DFT results

At the GGA-PBEsol level, CaYAg2Sn2 (P-3m1) shows a V/N of 23.6 Å^3/atom.